Task: estimate the DFT (r2SCAN) result for cubic Li2PtCu in F-43m.
Answer: bulk modulus 90 GPa

Task: estimate the hybrid DFT (HSE06) result for monoclinic MnScN2 in P21/c.
Answer: atomic volume 10.5 A^3/atom

Q: What does r2SCAN+U give for monoclinic Cu5Al3Cr2O10 in C2/m?
A: The shear modulus is 71 GPa and the tensile modulus is 188 GPa.

Task: estimate the DFT (r2SCAN) result for orthorhombic Fe3CoB3 in Cmcm.
Answer: magnetic moment per atom 1.04 μB/atom

Q: What does hybrid DFT (HSE06) give for rhombohedral Al2O3 in R-3m?
A: The computed band-gap energy is 4.19 eV.
Experiment gives Al2O3 (phase not stated) a band gap of 8.7 eV.

Task: estimate the DFT (r2SCAN) result for tetragonal BaMn2O4 in I41/a.
Answer: energy of the lowest non-altermagnetic order relative to the lowest altermagnetic order -3.7 meV per magnetic atom

Q: What does DFT (r2SCAN) give for hexagonal YFe3Si2(21-32) in P6/mmm?
A: The vacuum work function is 3.97 eV.

Task: estimate the hybrid DFT (HSE06) result for tetragonal Sr2MoO4 in I4/mmm.
Answer: magnetic moment per atom 0.00 μB/atom

Q: What does DFT (r2SCAN) give for orthorhombic PtTiO4(130) in Cmmm (remark: may be polar)?
A: The surface energy γ is 1.49 J m⁻².

Q: What does r2SCANh give for cubic NaCu3Mg2Ru2O12 in Pn-3?
A: The atomic volume is 9.9 A^3/atom.

Q: What does hybrid DFT (HSE06) give for hexagonal AlNbN2 in P63/mmc?
A: The computed band-gap energy is 1.47 eV.

Task: estimate the DFT (r2SCAN) result for LiFe3Co3AsP3 in P-6m2.
Answer: density ρ 6.53 g/cc, decomposition energy (negative if stable) 84 meV atom⁻¹, atomization energy per atom 4.27 eV/atom and total density of states (TDOS) at EF 0.25 per eV per atom

Task: estimate the PBEsol+DMFT at 600 K with no U on the anions, paramagnetic result for SrTcO3 in Pm-3m (double counting: following, bands: pbesol, kelvin: 600).
Answer: band gap of the paramagnetic state from DMFT 0.0 eV, DMFT mass enhancement 1.62, DMFT electronic specific heat coefficient per formula unit 11.9 mJ/(mol K²), largest persistent on-site moment along one axis in the paramagnetic DMFT solution 0.69 μB and largest DMFT instantaneous on-site magnetic moment (z component) 1.79 μB

Q: What does r2SCANh give for orthorhombic CaZrTa2O6 in Pmmm?
A: The computed minimum direct band gap is 0.76 eV, the density ρ is 7.91 g/cc and the decomposition energy (negative if stable) is -2 meV atom⁻¹.

Task: estimate the G0W0@HSE06 with spin-orbit coupling result for orthorhombic Na2MgPb in Cmcm (start: HSE06).
Answer: classification margin from one-shot GW 0.05 eV, signed inversion gap at the G0W0 level (negative when bands are inverted) -0.09 eV and lasting inversion energy from one-shot GW -0.05 eV

Q: What does DFT (r2SCAN) give for monoclinic AgAlTi2O6 in C2/m?
A: The ΔEf is -2.82 eV/atom.